Formula; Symmetry; Method; Result
Ca3N2; R-3c; r2SCAN; "mean Ca Bader volume 14.4 Å³; mean N Bader volume 23.7 Å³"
Fr2H2Po; C2/c; r2SCAN+rVV10; "H 1s orbital occupancy per atom 1.0; occupied H 1s band center relative to the valence band maximum -7.47 eV; Po 6p orbital occupancy per atom 5.3; occupied Po 6p band center relative to the valence band maximum -0.34 eV"
BaMg5As4; P-3m1; r2SCAN; "slope of Eg versus pressure -27.5 meV/GPa; calculated V(dE_g/dV) 1.47 eV; calculated derivative of the smallest direct gap with respect to ln V -3.43 eV; bulk modulus 53.7 GPa"
LiIn(IO3)4; P-1; r2SCAN+rVV10; "45 component of the elastic stiffness tensor in Voigt notation 1.4 GPa; 46 component of the elastic stiffness tensor in Voigt notation 0.4 GPa; 56 component of the elastic stiffness tensor in Voigt notation 10.4 GPa"
TlV3O8; P21/m; HSE06; "calculated minimum direct band gap 2.86 eV; calculated Eg^SOC 2.86 eV; calculated smallest same-k valence-to-conduction gap with SOC 2.86 eV"
Pt5Ag7; Pm; r2SCAN; "mean Pt Bader volume 17.5 Å³; mean Ag Bader volume 15.4 Å³"
Na3H2I; Immm; r2SCAN; "conduction-band density-of-states effective mass 0.86 m₀; conduction-band effective DOS at room temperature 2e+19 per cm³; energy of the next conduction band above the lowest one 0.83 eV; hole mass 2.0 m₀; mdh* 2.1 m₀; Nv at room temperature 7.5e+19 per cm³"
Eu2Ir2O7; Fd-3m; r2SCAN; "plasma energy 1.20 eV; Fermi-surface rms average of vF 0.72 ×10⁵ m/s; electrical resistivity times electron MFP 41.1 ×10⁻¹⁶ Ω m²; spin polarization P of the electric current -53 %"
MnAu2Zn3; Cmmm; r2SCAN; DOS(EF) 0.28 per eV per atom
MnSnO3; R3c; r2SCAN+U shifted to the HSE06 gap; "calculated absorption onset relative to the band gap 0.19 eV; lowest photon energy with direct absorption coefficient α_dir ≥ 10 μm⁻¹ 4.60 eV; α at 589 nm (direct transitions only) 0.00 per μm; photovoltaic efficiency limit of a 0.5 μm film from direct optical transitions 14.2 %"
Ca2PbCl6; P-31m; r2SCAN+rVV10; E(VB) − E(VB−1) 0.62 eV
Li2MnCl5; Cm; r2SCAN+U; "conduction-band density-of-states effective mass 2.6 m₀; conduction-band effective DOS at room temperature 1e+20 per cm³; CB1–CB2 separation within the CBM spin channel 2.51 eV; hole mass 4.8 m₀; mdh* 8.5 m₀; Nv at room temperature 6.2e+20 per cm³"